- SbAs3Te6 [P21/m], P substituting for As (site 1 of 3), 1 in 12: PET-OMat-S+D3(BJ) (machine-learned potential) substitutional energy 0.38 eV
- cubic calcium metasilicate perovskite [Pm-3m], Ru(Si), substituted fraction x = 1/7: PET-OMat-S (machine-learned potential) substitutional energy 5.97 eV
- BaAl4 [I4/mmm], Si substituting for Al (5-fold site), under -1.5% of biaxial strain in the (001) plane, 1 in 20: PET-MAD-S 1.6 (machine-learned potential) substitutional energy -0.16 eV
- HfZr3STe7 [P3m1], Lu(Hf), substituted fraction x = 1/4: rev-vdW-DF2 (remark: doubtful: it includes the strain energy of another functional's geometry) substitutional energy -0.55 eV
- orthorhombic MgSiN2 [Pna21], Be substituting for Mg, 1 in 8: r2SCAN+rVV10 (remark: doubtful: the cell isn't fully relaxed) substitutional energy 0.59 eV
- SrBi2ZrO6 [R3], Sb substituting for Bi (site 2 of 2), 1 in 8: r2SCAN+D3(BJ)-ATM substitutional energy -0.18 eV
- Cr [Pm-3n], Sb substituting for Cr (14-fold site), 1 in 32: DFT (PBEsol) substitutional energy 1.30 eV
- CuCd2GaTe4 [I-42m], Zn substituting for Cd, 1 in 8: DFT (r2SCAN) substitutional energy -0.02 eV
- Hg4BiS2Cl5 [P21], Zn(Hg) (site 2 of 4), substituted fraction x = 1/8: DFT (PBEsol) substitutional energy -0.91 eV
- Sn2SSe2Te [C2/m], Cl substituting for Te, 1 in 4: DFT (r2SCAN) substitutional energy -1.20 eV
- NaCl-type cadmium selenide, Pb(Cd), substituted fraction x = 1/16: DFT (PBEsol) substitutional energy -0.26 eV
- TiMoS2Te2 [P-6m2], Sc(Mo), substituted fraction x = 1/4: MACE-MPA-0 (machine-learned potential) (remark: doubtful: it includes the strain energy of another functional's geometry) substitutional energy -1.53 eV
- Ba2PtCu [R3m], K(Ba) (site 1 of 2), substituted fraction x = 1/14: DFT (PBEsol) substitutional energy 0.92 eV
- montebrasite (LiHAlPO5), Sb(P), substituted fraction x = 1/4: DFT (r2SCAN) substitutional energy 5.52 eV
- antifluorite magnesium germanide, Li(Mg), substituted fraction x = 1/32: MS1 (remark: doubtful: it includes the strain energy of another functional's geometry) substitutional energy -0.07 eV
- SbTe [P-3m1], P substituting for Sb (site 2 of 3), 1 in 24: hybrid DFT (HSE06) (remark: doubtful: it includes the strain energy of another functional's geometry) substitutional energy 0.94 eV
- In7NP6 [Cm], Si(In) (site 3 of 7), substituted fraction x = 1/21: r2SCAN+SOC (remark: doubtful: it includes the strain energy of another functional's geometry) substitutional energy 0.76 eV
- Ti3Ir2NiAl3 [P-62m], Si(Al), substituted fraction x = 1/9: DFT (PBEsol) substitutional energy -0.41 eV
- manganese selenide (MnSe) [Pmm2], Ga(Mn) (7-fold site), substituted fraction x = 1/12: r2SCAN+rVV10 (remark: doubtful: it includes the strain energy of another functional's geometry) substitutional energy 1.70 eV
- orthorhombic magnesium germanium nitride [Pna21], Ti(Ge), substituted fraction x = 1/8: DFT (r2SCAN) substitutional energy -2.82 eV
- BaPd2Sb2 [P4/nmm], Bi(Sb) (4-fold site), substituted fraction x = 1/12: DFT (PBEsol) (remark: doubtful: it relaxed to a cell whose proportions differ from the given one's by over 8%) substitutional energy 0.34 eV
- Bi2Se3O10 [C2/c], As(Se) (3-fold site), substituted fraction x = 1/6: hybrid DFT (HSE06) substitutional energy -0.17 eV
- Au4In7Bi [P-43m], Cd(In) (site 1 of 3), substituted fraction x = 1/14: DFT (PBEsol) substitutional energy 0.06 eV
- La8Rh5Ag [I-4], Ir substituting for Rh (site 2 of 2), 1 in 10: MS-B86bl (remark: doubtful: it includes the strain energy of another functional's geometry) substitutional energy 0.05 eV
- Sc5Si3 [P63/mcm], Fe(Si), substituted fraction x = 1/12: hybrid DFT (HSE06) (remark: doubtful: it includes the strain energy of another functional's geometry) substitutional energy 3.99 eV
- CaYNi4Si4 [Cmmm], Pd substituting for Ni, 1 in 12: PET-OMat-S (machine-learned potential) substitutional energy -0.15 eV
- 1T-platinum diselenide, Zr(Pt), substituted fraction x = 1/9: r2SCAN+rVV10 (remark: doubtful: it includes the strain energy of another functional's geometry) substitutional energy -2.36 eV
- InVSe2 [P-6m2], Zn(In), substituted fraction x = 1/9: hybrid DFT (HSE06) substitutional energy 0.50 eV
- Ca2TaIr4Ga3 [C222], Hg(Ga) (4-fold site), substituted fraction x = 1/9: DFT (PBEsol) (remark: doubtful: it relaxed to a cell whose proportions differ from the given one's by over 8%) substitutional energy 1.91 eV
- CoPdAu2In [P3m1], Hg(In), substituted fraction x = 1/6: PET-OMat-S (machine-learned potential) substitutional energy 0.87 eV
- LaRh2GaGe [I4mm], Si(Ga), substituted fraction x = 1/5: r2SCAN+SOC (remark: doubtful: it includes the strain energy of another functional's geometry) substitutional energy -0.60 eV
- tau-manganese aluminum, Ir(Mn), substituted fraction x = 1/16: MS-PBEl (remark: doubtful: it includes the strain energy of another functional's geometry) substitutional energy -1.07 eV